- bare W(110) versus amorphous Si3N4 with 4.3 NH2 and 4.3 NH per nm², initial uptake of MoCl5 after the inhibitor isopropanol (100 Pa; a full layer wherever it stays), at 10 Pa precursor: transition-state theory on optB88-vdW//r²SCAN+rVV10 (no better than guessing on published processes) (remark: r2SCAN+rVV10 missed its lab check on sticking probabilities; first steps on ideal surfaces, not a film's selectivity; one patch of a glass that a learned potential made; the slab has a lower form; this approach missed its lab check on selectivity; uptake on Si3N4 is rough; uptake on W(110) is rough) log10 of the ratio of the uptake rate on W(110) to that on Si3N4 at 250 °C 0.0, log10 of the ratio of the uptake rate on W(110) to that on Si3N4 at 400 °C 0.0, log10 of the ratio of the uptake rate on W(110) to that on Si3N4 at 550 °C 0.4